Computed values

1. aqueous conversion of [Zn(CH2N5)(OH)(H2O)2] (tetrahedral, singlet, ligand bound by 1 ring N) to [Zn(CH2N5)(OH)(H2O)4] (octahedral, singlet, ligand bound by 1 ring N), balanced by liquid water; ligand, in any protonation state: 5-aminotetrazolate: ωB97M-V/SMD//B3LYP-D4 with 12 explicit outer waters and a learned potential's vibrations (remark: not checked against measurements; unsure by about 10 kJ/mol) standard Gibbs free energy change at 25 °C 6.0 kJ mol⁻¹
2. aqueous conversion of [Al(C6H8N3O2)(H2O)3]²⁺ (octahedral, singlet, ligand bound by 1 amine N, 1 carboxyl O and 1 ring N, protonated at ring N) to [Al(C6H10N3O2)(OH)2(H2O)2]²⁺ (trigonal bipyramidal, singlet, ligand bound by 1 carboxyl O, protonated at amine N and ring N ×2), balanced by liquid water; ligand, in any protonation state: L-histidinate: r2SCAN-D4/SMD//B3LYP-D4 with no outer waters (remark: not checked against measurements) standard Gibbs free energy change at 25 °C -5.8 kJ mol⁻¹